We ran r2SCAN+rVV10 on Pm-3m ThTe(110) on F-43m BN(110) and found that its minimum atom–atom distance between film and substrate is 2.35 Å and its interface dipole (ID) is -1.99 eV.
When cubic VH2(111) grown on rhombohedral YOF(0001) is calculated with r2SCAN+rVV10, the minimum atom–atom distance between film and substrate is 2.43 Å and the interface dipole (ID) is 0.19 eV.
We ran r2SCAN+rVV10 on Pmmn Cu3Al(001) on Pnna GeAsSe(001) and found that its minimum atom–atom distance between film and substrate is 2.41 Å and its interface dipole (ID) is 0.26 eV.
We ran r2SCAN+rVV10 on B2 HoMg(100) grown on cubic Y3Al5O12(100) and found that its minimum atom–atom distance between film and substrate is 2.10 Å and its interface dipole (ID) is 0.46 eV.
When fluorite-type NiSi2(111) grown on hexagonal BeO(11-20) is calculated with r2SCAN+rVV10, the minimum atom–atom distance between film and substrate is 1.86 Å and the interface dipole (ID) is 1.01 eV.
We ran r2SCAN+rVV10 on trigonal Ti6O(0001) grown on tetragonal HfO2(001) and found that its minimum atom–atom distance between film and substrate is 2.07 Å and its interface dipole (ID) is 0.96 eV.
We ran r2SCAN+rVV10 on C15 ZrW2(111) grown on monoclinic Ta2O5(100) and found that its minimum atom–atom distance between film and substrate is 2.12 Å and its interface dipole (ID) is -0.90 eV.
We ran r2SCAN+rVV10 on hexagonal Ti(0001) grown on orthorhombic CuSbS2(001) and found that its minimum atom–atom distance between film and substrate is 2.28 Å and its interface dipole (ID) is -0.10 eV.
When Fd-3m HfMo2(110) on Pnma YScO3(100) is calculated with r2SCAN+rVV10, the minimum atom–atom distance between film and substrate is 2.01 Å and the interface dipole (ID) is 1.23 eV.
When rhombohedral Bi(01-12) grown on trigonal SiO2(01-11) is calculated with r2SCAN+rVV10, the minimum atom–atom distance between film and substrate is 2.15 Å and the interface dipole (ID) is -1.04 eV.
We ran r2SCAN+rVV10 on rutile RuO2(110) grown on trigonal Ge2Sb2Te5(0001) and found that its minimum atom–atom distance between film and substrate is 2.37 Å and its interface dipole (ID) is 0.82 eV.
We ran r2SCAN+rVV10 on orthorhombic Ta3S2(010) grown on c-BN(110) and found that its minimum atom–atom distance between film and substrate is 3.10 Å and its interface dipole (ID) is -0.01 eV.
We ran r2SCAN+rVV10 on Fm-3m Pt(111) on R-3 ZnPdF6(01-12) and found that its minimum atom–atom distance between film and substrate is 2.12 Å and its interface dipole (ID) is -2.06 eV.
When Fddd TiGe2(111) on Cmcm SnSe(111) is calculated with r2SCAN+rVV10, the minimum atom–atom distance between film and substrate is 2.53 Å and the interface dipole (ID) is 0.24 eV.
When fluorite-type NiSi2(110) grown on cubic TiPtGe(110) is calculated with r2SCAN+rVV10, the minimum atom–atom distance between film and substrate is 2.46 Å and the interface dipole (ID) is 0.46 eV.
We ran r2SCAN+rVV10 on R-3m Ti5Al2C3(0001) on Pna21 MgSiN2(010) and found that its minimum atom–atom distance between film and substrate is 2.05 Å and its interface dipole (ID) is 1.63 eV.